First-principles data

WC predicts that lithium hexafluorohafnate (Li$_{2}$HfF$_{6}$) [P$\bar{3}$1m] has an elastic constant C$_{33}$ of 117.1 GPa, an elastic constant C$_{44}$ of 49.93 GPa, a Poisson's ratio (Voigt–Reuss–Hill average) of 0.235, an isotropic aggregate V$_{P}$ of 4.751 km s⁻¹, a polycrystalline transverse sound velocity of 2.797 km s⁻¹ and a θ$_{D}$ from elastic constants of 414.4 K. GFN1-xTB (tight binding) predicts that niobium diselenide (NbSe$_{2}$) [P6$_{3}$/mmc] (ε$_{biax}$ = -3% in the (0001) plane) has a density of states within about 0.4 eV of the Fermi energy of 0.975 states/eV per atom, an E(ε) − E(0) of 10.42 meV atom⁻¹ and a mean in-plane stress σ$_{∥}$ (positive = tensile) of -3.362 GPa. SevenNet-l3i5 (machine-learned potential) predicts that Zr$_{4}$C$_{2}$NO [P2/m] has a V/N of 13 Å3/atom. mBJ gives TaAlCa$_{2}$O$_{6}$ [Fm$\bar{3}$m] an onset of the high-absorption region (α ≥ 10/μm) of 5.797 eV, an optical reflectance for 589 nm light of 10.23 %, a 589 nm refractive index of 1.941, an extinction coefficient κ (λ = 589 nm) of 0.000, a 193 nm refractive index of 2.865 and an extinction coefficient κ (λ = 193 nm) of 1.385.